DFT results

scalar-relativistic r2SCAN run on two-atom system of uncharged Al and Ga in free space, lowest state found, positive when the dipole vector (− to +) points toward Ga finished: electric dipole moment μ(r = 0.2 Å) = -0.03 D, electric dipole moment μ(r = 0.25 Å) = -5.39 D, electric dipole moment μ(r = 0.3 Å) = -4.13 D, electric dipole moment μ(r = 0.35 Å) = -1.08 D, electric dipole moment μ(r = 0.4 Å) = 0.83 D, electric dipole moment μ(r = 0.45 Å) = 1.40 D
scalar-relativistic r2SCAN run on two-atom system of uncharged Sn and Os in free space, lowest state found, positive when the dipole vector (− to +) points toward Os finished: electric dipole moment μ(r = 0.4 Å) = 0.77 D, electric dipole moment μ(r = 0.45 Å) = 1.48 D, electric dipole moment μ(r = 0.5 Å) = 1.71 D, electric dipole moment μ(r = 0.6 Å) = -0.04 D, electric dipole moment μ(r = 0.7 Å) = -0.92 D, electric dipole moment μ(r = 0.8 Å) = -0.73 D